Q: What does r2SCAN+rVV10 give for a free-standing rock-salt (Fm-3m) GaN(100) slab with 8 cation layers (clean surface) (remark: not checked against measurements)?
A: The mean bond length of N bound to 5 cations (at the surface) is 2.11 Å and the mean Bader charge of N bound to 5 cations (at the surface) is -1.65 e.